DFT results

| formula | system | method | remark | result |
|---|---|---|---|---|
| SiICH$_{3}$ adsorbate on the silicon-terminated (112) face of tetragonal-phase WSi$_{2}$ | - | optB88-vdW//rev-vdW-DF2 | the same calculation in rev-vdW-DF2 missed its lab check | reaction energy of formation from gaseous CH$_{4}$, SiH$_{4}$, HI and H$_{2}$ -1.49 eV |
| CH2NH2 adsorbed on Ru(0001) | - | r2SCAN+rVV10//rev-vdW-DF2 | the same calculation in rev-vdW-DF2 missed its lab check | formation energy relative to CH$_{4}$(g), NH$_{3}$(g) and H$_{2}$(g) 0.05 eV |
| OSiO adsorbed on RhSi(011) (MnP type, b < a < c setting) with Si termination | - | RPBE//rev-vdW-DF2 | the same calculation in rev-vdW-DF2 missed its lab check | formation energy relative to H$_{2}$O(g), SiH$_{4}$(g) and H$_{2}$(g) -1.84 eV |
| CH3C(C)CH3 adsorbed on Ir(111) | - | r2SCAN+rVV10//rev-vdW-DF2 | the same calculation in rev-vdW-DF2 missed its lab check | energy of formation from CH$_{4}$(g) and H$_{2}$(g) 2.33 eV |
| O at an interstitial site in amorphous In-Ga-Zn oxide (In:Ga:Zn = 4:1:1 at. ratio) | site relaxing to a peroxide at q = 0, first O: d(O–Zn) = 2.04 Å, d(O–In) = 2.20, 2.46 Å, second O: d(O–In) = 2.10, 2.35 Å, E$_{F}$ = E$_{CBM}$, μ_O = ½E(O$_{2}$) | DD-PBE0 | a learned potential made the glass; not checked against measurements, and a related check on crystals missed; one site in one model | formation energy at charge 0 1.05 eV; formation energy at charge -2 -1.10 eV |
| interstitial Cl in non-crystalline Ga-Zn oxide of metal ratio Ga:Zn = 2:1 | at a site where it rests at charge -1 as a chloride ion, with Cl bonded to Zn at 2.22 Å, Fermi level at the conduction band minimum, against ½Cl2 | HISS | a learned potential made the glass; not checked against measurements; one site in one model | formation energy at charge -1 -1.86 eV |
| B2 adsorbed on the Rh (111) facet | - | r2SCAN+rVV10//rev-vdW-DF2 | the same calculation in rev-vdW-DF2 missed its lab check; the slab's lower magnetic state isn't used | energy of formation from BH$_{3}$(g) and H$_{2}$(g) -2.75 eV |
| Ni(CH$_{2}$CCH$_{2}$) adsorbed on the (111) facet of NiSi$_{2}$ with Si as the terminating layer | - | optB88-vdW//rev-vdW-DF2 | the same calculation in rev-vdW-DF2 missed its lab check | E$_{f}$ [reference phases: Ni(s), CH$_{4}$(g), H$_{2}$(g)] 2.73 eV |